Calculated properties

## orthorhombic Cu<sub>2</sub>SnTe<sub>3</sub>(010) contact on orthorhombic AlInN<sub>2</sub>(100) [wurtzite (11-20)]
r2SCAN+rVV10 with HSE06 band edges results
remark: this method failed a lab check: a barrier's change between two metals on one substrate
Φ<sub>Bn</sub>: 0.66 eV
Φ<sub>Bp</sub>: 1.85 eV